- uncovered (111) face of In2O3 in its bixbyite form, F atom (in ClF; bonded to Cl) of reacted ClF3 (split into ClF2 (on In and O) and F (on In)), areal coverage of 0.56 per square nanometer: r²SCAN ΔSCF on r²SCAN+rVV10 geometries (remark: not checked against measurements; other products may be lower; less sure, as electrons probably drifted into a level that the hole pulls down) core-level F 1s binding-energy shift (relative to F bonded to Cl in gaseous ClF3, a mean over 3 such atoms) -2.67 eV, final-state (screening) part of the F 1s shift (relative to F bonded to Cl in gaseous ClF3, a mean over 3 such atoms) -2.12 eV
- clean (-111)-oriented monoclinic ZrO2 surface, F atom (bonded to Zr of the surface) of reacted SiMe3F (split into C3H9Si (on O) and F (on Zr)), areal coverage of 0.75 per square nanometer: r²SCAN ΔSCF on r²SCAN+rVV10 geometries (remark: not checked against measurements; other products may be lower) core-level F 1s binding-energy shift (relative to F bonded to Si in gaseous SiMe3F) -2.86 eV, initial-state part of the F 1s shift (relative to F bonded to Si in gaseous SiMe3F) -0.48 eV, final-state (screening) part of the F 1s shift (relative to F bonded to Si in gaseous SiMe3F) -2.38 eV
- gaseous sulfur tetrafluoride (SF4), F atom (bonded to S; F-S 1.66 Å; one of 2 alike), isolated-molecule calculation: all-electron r²SCAN ΔSCF on r²SCAN+rVV10 geometries core-level F 1s binding-energy shift (relative to F bonded to H in gaseous HF) -1.54 eV
- clean GaN(10-10), F atom (in F3S; bonded to S; F-S 1.56 Å; one of 2 alike) of reacted SF6 (split into F3S (on N), F (on N) and 2 × F (on Ga)), areal coverage of 1.01 per square nanometer: r²SCAN ΔSCF on r²SCAN+rVV10 geometries (remark: not checked against measurements; other products may be lower; less sure, as electrons probably drifted into a level that the hole pulls down) core-level F 1s binding-energy shift (relative to F bonded to S in gaseous SF6) -2.69 eV, final-state (screening) part of the F 1s shift (relative to F bonded to S in gaseous SF6) -2.42 eV
- bare C54-phase TiSi2(001), F atom (bonded to C, and to Ti of the surface) of intact adsorbed hexafluoroacetylacetone (enol), areal coverage of 0.64 per square nanometer: RPBE ΔSCF on r²SCAN+rVV10 geometries (remark: not checked against measurements; the thin slab distorts; the surface is metastable, as it has a lower form) core-level F 1s binding-energy shift (relative to F bonded to C in gaseous Hhfac, a mean over 3 such atoms, after adding the adsorbate-free surface's work function) -2.51 eV
- bare TiN(100), F atom (bonded to C, and to Ti of the surface) of intact adsorbed CF3, coverage 0.86 per nm²: PBEsol ΔSCF on r²SCAN+rVV10 geometries (remark: not checked against measurements) core-level F 1s binding-energy shift (relative to F bonded to H in gaseous HF, after adding the adsorbate-free surface's work function) -5.17 eV
- pristine Ru(0001), F atom (bonded to C; F-C 1.35 Å; one of 3 alike) of intact adsorbed hexafluoroacetylacetone (enol), areal coverage of 0.99 per square nanometer: RPBE ΔSCF on r²SCAN+rVV10 geometries (remark: not checked against measurements) core-level F 1s binding-energy shift (relative to F bonded to C in gaseous Hhfac, F-C 1.35 Å, after adding the adsorbate-free surface's work function) -2.22 eV
- bare amorphous Al2O3, F atom (bonded to W; one of 4 alike) of intact adsorbed WF6, coverage 0.90 per nm²: HSE06 ΔSCF on r²SCAN+rVV10 geometries (remark: not checked against measurements; one small patch, and a learned potential made the glass; partly dissociated, with a bond stretched by over 18%; at best metastable, as a reacted form is lower; less sure, as electrons probably drifted into a level that the hole pulls down) core-level F 1s binding-energy shift (relative to F bonded to W in gaseous WF6) -1.68 eV
- pristine Mo(110), F atom (bonded to Si, and to Mo of the surface) of intact adsorbed SiF2, areal coverage of 0.89 per square nanometer: r²SCAN ΔSCF on r²SCAN+rVV10 geometries (remark: not checked against measurements) core-level F 1s binding-energy shift (relative to F bonded to Si in gaseous SiF2, after adding the adsorbate-free surface's work function) -3.29 eV, initial-state part of the F 1s shift (relative to F bonded to Si in gaseous SiF2, after adding the adsorbate-free surface's work function) 0.11 eV, final-state (screening) part of the F 1s shift (relative to F bonded to Si in gaseous SiF2, after adding the adsorbate-free surface's work function) -3.40 eV
- bare β-Ga2O3 (010) surface, F atom (in F3Si; bonded to Si; one of 2 alike) of reacted SiF4 (split into F3Si (on Ga and O) and F (on Ga)), areal coverage of 0.73 per square nanometer: r²SCAN ΔSCF on r²SCAN+rVV10 geometries (remark: not checked against measurements; the surface is metastable, as it has a lower form; other products may be lower) core-level F 1s binding-energy shift (relative to F bonded to Si in gaseous SiF4) -1.20 eV, initial-state part of the F 1s shift (relative to F bonded to Si in gaseous SiF4) 0.04 eV, final-state (screening) part of the F 1s shift (relative to F bonded to Si in gaseous SiF4) -1.24 eV
- amorphous SiO2 with 4.1 Si-CH3 per nm², F atom (in C5H2F6O2; bonded to C; one of 6 alike) of reacted hexafluoroacetylacetone (enol) (turned into C6H5F6O2 (with CH3 from the slab, on Si)), coverage 0.69 per nm²: r²SCAN ΔSCF on r²SCAN+rVV10 geometries (remark: not checked against measurements; one small patch, and a learned potential made the glass; other products may be lower) core-level F 1s binding-energy shift (relative to F bonded to C in gaseous Hhfac, a mean over 6 such atoms) -1.35 eV, initial-state part of the F 1s shift (relative to F bonded to C in gaseous Hhfac, a mean over 6 such atoms) -0.69 eV, final-state (screening) part of the F 1s shift (relative to F bonded to C in gaseous Hhfac, a mean over 6 such atoms) -0.66 eV
- Cl-capped Si(111) with Cl bonded 1:1 to the top-layer Si atoms, F atom (bonded to Si of the surface; F-surface Si 1.64 Å) of reacted XeF2 (split into Xe (with no bond to the surface) and 2 × F (on Si)), areal coverage of 0.87 per square nanometer: HSE06 ΔSCF on r²SCAN+rVV10 geometries (remark: not checked against measurements; other products may be lower) core-level F 1s binding-energy shift (relative to F bonded to Xe in gaseous XeF2) 0.32 eV
- alpha-calcium fluoride, pair made of a La atom occupying a Ca lattice site and a Na atom occupying a Ca lattice site (La(Ca)–Na(Ca)), charge 0, atom: F with 1 La at 2.34 Å, 2 Ca at 2.35 Å and 1 Na at 2.51 Å, 2.3 Å from the defect: PBEsol ΔSCF on r²SCAN geometries (remark: such values missed their lab check, which had only other elements) core-level F 1s binding-energy shift (relative to the perfect crystal) 0.18 eV
- clean (001)-oriented monoclinic HfO2 surface, F atom (in F4Mo; bonded to Mo, and to Hf of the surface) of reacted MoF6 (split into F4Mo (on Hf and O) and 2 × F (on Hf)), areal coverage of 0.95 per square nanometer: HSE06 ΔSCF on r²SCAN+rVV10 geometries (remark: not checked against measurements; the surface is metastable, as it has a lower form; other products may be lower) core-level F 1s binding-energy shift (relative to F bonded to Mo in gaseous MoF6) -1.79 eV
- HfZrO4 (Pc), Al on Zr's site next to F on O's site, polar orthorhombic phase, Hf and Zr in alternate (001) planes, charge -2, on the O site with 2 Zr at 2.04 to 2.16 Å and 1 Hf at 2.13 Å, atom: F with 1 Al at 1.92 Å, 1 Hf at 2.40 Å and 1 Zr at 2.47 Å, part of the defect: r²SCAN ΔSCF (remark: such values missed their lab check, which had only other elements) core-level F 1s binding-energy shift (relative to F on O's site at charge +1) -1.28 eV, initial-state part of the F 1s shift (relative to F on O's site at charge +1) -1.18 eV, final-state (screening) part of the F 1s shift (relative to F on O's site at charge +1) -0.10 eV